With vdW-DF2, we obtain for K₂CdBr₄ (C2/m, #12) a compression modulus of 17 GPa.